r2SCAN meta-GGA predicts that an In atom (bonded to 5 O at 1.97 to 2.47 Å) in amorphous InGaZnO4 with a low mass density of 4.75 g cm⁻³ (quenched, defect-free, sample ID 1) (remark: such values missed their lab check, which had only other elements; a learned potential made the glass) has a ¹¹⁵In C_Q of -379 MHz and an asymmetry η_Q of the quadrupole coupling tensor of 0.82.